DFT results

## gaseous InCl2(NHtBu), name: (tert-butylamido)dichloroindium
PBE0-D3(BJ)//ωB97X-D3(BJ) results
remark: not checked against measurements
vertical IP: 8.84 eV
vertical first electron affinity: 0.47 eV
adiabatic electron affinity (AEA): 1.75 eV
anion VDE: 2.94 eV

## gaseous FeCp2, name: bis(cyclopentadienyl)iron
B2GP-PLYP-D3(BJ)//ωB97X-D3(BJ) results
vertical IP: 6.52 eV

## gaseous ZnH(tBu), name: (tert-butyl)hydridozinc
CCSD(T)//ωB97X-D3(BJ) results
remark: not checked against measurements
vertical IP: 8.73 eV
adiabatic ionization potential: 8.12 eV

## gaseous MgCpBr, name: bromo(cyclopentadienyl)magnesium
r2SCAN-D4//ωB97X-D3(BJ) results
remark: not checked against measurements
vertical IP: 8.86 eV
adiabatic ionization potential: 8.64 eV
adiabatic electron affinity (AEA): 0.46 eV
anion VDE: 1.30 eV

## gaseous Al(SH)2, name: bis(sulfanyl)aluminium
B2GP-PLYP-D3(BJ)//ωB97X-D3(BJ) results
remark: not checked against measurements
vertical IP: 7.96 eV
adiabatic ionization potential: 7.12 eV
vertical first electron affinity: 1.45 eV
adiabatic electron affinity (AEA): 1.91 eV
anion VDE: 2.25 eV

## gaseous OsMe3, name: trimethylosmium
B2GP-PLYP-D3(BJ)//ωB97X-D3(BJ) results
remark: not checked against measurements
vertical IP: 7.24 eV
adiabatic ionization potential: 7.12 eV
vertical first electron affinity: 0.82 eV
adiabatic electron affinity (AEA): 0.88 eV
anion VDE: 0.87 eV

## gaseous HfClBr2, name: dibromochlorohafnium
ωB97M-V//ωB97X-D3(BJ) results
remark: not checked against measurements
vertical IP: 7.90 eV
adiabatic ionization potential: 7.67 eV
vertical first electron affinity: 1.33 eV
adiabatic electron affinity (AEA): 1.37 eV
anion VDE: 1.47 eV

## gaseous InFI, name: fluoroiodoindium
B2GP-PLYP-D3(BJ)//ωB97X-D3(BJ) results
remark: not checked against measurements
vertical IP: 8.81 eV
adiabatic ionization potential: 8.02 eV
adiabatic electron affinity (AEA): 3.24 eV

## gaseous AlH(NEtMe2), name: (ethyldimethylamine)hydridoaluminium
CCSD(T)//ωB97X-D3(BJ) results
remark: not checked against measurements
vertical IP: 6.54 eV
adiabatic ionization potential: 6.15 eV

## gaseous ZrF2Cl2, name: dichlorodifluorozirconium
B2GP-PLYP-D3(BJ)//ωB97X-D3(BJ) results
vertical IP: 12.13 eV

## gaseous ZnEt2, name: diethylzinc (DEZ)
CCSD(T)//ωB97X-D3(BJ) results
vertical IP: 8.71 eV

## gaseous Ni(OAc), name: (acetato)nickel
B2GP-PLYP-D3(BJ)//ωB97X-D3(BJ) results
remark: not checked against measurements
vertical IP: 8.57 eV
adiabatic ionization potential: 8.39 eV